{"formula": "product complex of the gas-phase ligand exchange Cu(iPr-amd) + SiH2Cl2 → CuH + SiHCl2N(C(CH3)(NCH(CH3)2))(CH(CH3)2)", "case": "singlet; iPr-amd: N,N'-diisopropylacetamidinate", "xc": "ωB97X-D3(BJ)", "Cu-N internuclear distance for the bond broken in going from reactants to products [Å]": 1.97, "Mayer bond order (MBO) of the Cu–N bond cleaved during the reaction": 0.40, "Si-H internuclear distance for the bond broken in going from reactants to products [Å]": 3.79, "Mayer bond order (MBO) of the Si–H bond cleaved during the reaction": 0.00, "r(Cu–H) for the bond made in the reaction [Å]": 1.51, "Mayer bond order for the copper–hydrogen bond established in the course of the reaction": 0.98}
{"formula": "reactant complex of the gas-phase silylation Cu(iPr-amd) + SiH2Cl2 → Cu(SiHCl2) + HiPr-amd", "case": "singlet; HiPr-amd: N,N'-diisopropylacetamidine, iPr-amd: N,N'-diisopropylacetamidinate", "xc": "ωB97X-D3(BJ)", "Cu-N internuclear distance for the bond broken in going from reactants to products [Å]": 1.97, "Mayer bond order (MBO) of the Cu–N bond cleaved during the reaction": 1.06, "H-Si internuclear distance for the bond broken in going from reactants to products [Å]": 1.63, "Mayer bond order (MBO) of the H–Si bond cleaved during the reaction": 0.47, "r(Cu–Si) for the bond made in the reaction [Å]": 2.29, "Mayer bond order for the copper–silicon bond established in the course of the reaction": 0.61}